First-principles data

r²SCAN predicts that a neutral Cu vacancy defect (next to 2 P and 2 Si) in Ca$_2$Cu$_4$Si$_3$P (P4mm) (30-atom cell, from the pure elements) has an energy of formation of 0.98 eV.
PET-OMat-S (machine-learned potential) predicts that a neutral Rh antisite on the Nb site in NbRh$_5$Si (P4/mmm) (28-atom cell, from the pure elements) has an energy of formation of 2.18 eV.
r²SCAN gives the neutral Sb self-interstitial in ordered In$_{0.625}$Al$_{0.375}$As$_{0.75}$Sb$_{0.25}$ (P1) (32-atom cell, from the pure elements) (remark: doubtful: the cell, or its vacuum, may be too small for this result) an energy of formation of 3.65 eV.
BEEF-vdW predicts that neutral O at an interstitial site in Mg$_5$CuZn$_4$ (P4/mmm) (40-atom cell, from the pure elements) (remark: doubtful: it includes the strain energy of another functional's geometry) has an energy of formation of -2.97 eV.
PET-OMat-S (machine-learned potential) predicts that neutral N at an interstitial site in Mn$_2$CoGe (P4/mmm) (32-atom cell, from the pure elements) has an energy of formation of -0.59 eV.
GGA-PBEsol gives neutral O at an interstitial site in ScSe (P6$_3$/mmc) (36-atom cell, Sc-rich) an energy of formation of -2.80 eV.
DFT-LDA predicts that a neutral La interstitial in La4Ge3 (I-43d) (28-atom cell, La-rich) (remark: doubtful: it includes the strain energy of another functional's geometry) has an energy of formation of 1.29 eV.
HSE predicts that a neutral Ga vacancy defect (site 1 of 5) in ordered Ga$_{0.625}$Al$_{0.375}$P (Cm) (32-atom cell, from the pure elements) (remark: doubtful: it includes the strain energy of another functional's geometry) has an energy of formation of 5.16 eV.
SOGGA gives a neutral Co vacancy defect in CoPt$_2$Ni$_2$ (R3m) (35-atom cell, from the pure elements) (remark: doubtful: it includes the strain energy of another functional's geometry) an energy of formation of 1.87 eV.
HSE gives a neutral Ag vacancy defect in Ag$_3$TaSSe$_3$ (R3m) (32-atom cell, from the pure elements) (remark: doubtful: it includes the strain energy of another functional's geometry) an energy of formation of 1.43 eV.
BLYP predicts that a neutral Ca antisite on the Ir site in ordered Ba$_{0.5}$Ca$_{0.5}$IrN (P$\bar{4}$m2) (24-atom cell, from the pure elements) (remark: doubtful: it includes the strain energy of another functional's geometry) has an energy of formation of 1.37 eV.
GGA-PBEsol predicts that a neutral Ca vacancy defect in Ba$_5$Ca (Amm2) (36-atom cell, Ca-rich) has an energy of formation of 1.03 eV.
GGA-PBEsol predicts that a neutral Nb antisite on the P site (site 2 of 5) in Ta$_3$Nb$_3$AsP$_5$ (P1) (48-atom cell, from the pure elements) has an energy of formation of 4.77 eV.
BEEF-vdW predicts that a neutral Zn antisite on the C site in V$_4$ZnC$_2$S (P$\bar{6}$m2) (32-atom cell, from the pure elements) has an energy of formation of 4.74 eV.
r²SCAN predicts that a neutral Ca-on-Rb antisite in RbCaCl3 (R3c) (40-atom cell, from the pure elements) has an energy of formation of 1.90 eV.
MACE-MPA-0 (machine-learned potential) predicts that neutral H at an interstitial site in NbVI$_6$ (P$\bar{3}$1m) (24-atom cell, from the pure elements) (remark: doubtful: it includes the strain energy of another functional's geometry) has an energy of formation of 2.13 eV.
BEEF-vdW predicts that a neutral Al antisite on the Zr site (site 2 of 2) in Zr$_4$AlC$_2$Sb (P$\bar{6}$m2) (32-atom cell, from the pure elements) (remark: doubtful: it includes the strain energy of another functional's geometry) has an energy of formation of 2.29 eV.
r2SCAN+SOC predicts that neutral B at an interstitial site in Yb$_4$Os$_7$Ge$_6$ (Im$\bar{3}$m) (34-atom cell, from the pure elements) (remark: doubtful: it includes the strain energy of another functional's geometry) has an energy of formation of 1.05 eV.
GGA-PBEsol predicts that a neutral Ta vacancy defect (9-fold site) in Ta$_2$Si (Pnma) (24-atom cell, Si-rich) has an energy of formation of 2.80 eV.
r²SCAN gives a neutral Cu vacancy defect (site 2 of 3) in AuCu$_5$Zn$_2$ (Pbam) (32-atom cell, from the pure elements) an energy of formation of 0.81 eV.
GGA-PBEsol predicts that a neutral Nb vacancy defect (site 2 of 5) in TaNb$_{14}$Mo (P4/mmm) (32-atom cell, from the pure elements) has an energy of formation of 2.60 eV.
r²SCAN predicts that a neutral Zn vacancy (site 1 of 4) in Mg4Zn4S5Se3 (P3m1) (48-atom cell, from the pure elements) has an energy of formation of 4.64 eV.
rev-vdW-DF2 predicts that a neutral Zr antisite on the Hf site (site 4 of 4) in ordered Hf$_{0.8}$Zr$_{0.2}$S$_{0.2}$Se$_{1.8}$ (P3m1) (45-atom cell, from the pure elements) (remark: doubtful: it includes the strain energy of another functional's geometry) has an energy of formation of -0.05 eV.
r²SCAN predicts that a neutral Ge antisite on the Sn site in ordered Si$_{0.5}$Ge$_{0.375}$Sn$_{0.125}$ (Pmm2) (32-atom cell, from the pure elements) has an energy of formation of -0.37 eV.
r²SCAN predicts that neutral O at an interstitial site in ScPtIn$_2$ (C2/m) (32-atom cell, from the pure elements) has an energy of formation of -2.72 eV.
r²SCAN predicts that a neutral In vacancy defect (site 4 of 8) in In$_8$N$_5$As$_3$ (P3m1) (48-atom cell, from the pure elements) has an energy of formation of -0.04 eV.
SevenNet-0 (machine-learned potential) predicts that a neutral Ge vacancy defect (site 2 of 5) in ordered Si$_{0.5}$Ge$_{0.3125}$Sn$_{0.1875}$ (P1) (32-atom cell, from the pure elements) has an energy of formation of 1.50 eV.
r2SCAN+rVV10 predicts that a neutral Ni-on-Ge antisite (site 1 of 3) in Pd2Ni12Ge7 (P-6) (42-atom cell, from the pure elements) has an energy of formation of 2.05 eV.
mBEEF gives a neutral Al-on-Y antisite (4-fold site) in Y3Al2 (P4/mbm) (30-atom cell, Al-rich) (remark: doubtful: it includes the strain energy of another functional's geometry) an energy of formation of -0.78 eV.
HSE predicts that a neutral Si vacancy (site 2 of 3) in SnSi9 (I-4) (30-atom cell, Sn-rich) (remark: doubtful: it includes the strain energy of another functional's geometry) has an energy of formation of 3.67 eV.
SevenNet-0 (machine-learned potential) gives a neutral La vacancy defect (7-fold site) in La$_3$Pt$_3$Ge (P$\bar{1}$) (28-atom cell, from the pure elements) an energy of formation of 2.30 eV.
r²SCAN predicts that a neutral Br vacancy defect in Na$_2$HOBr (P2$_1$/m) (30-atom cell, from the pure elements) has an energy of formation of 4.44 eV.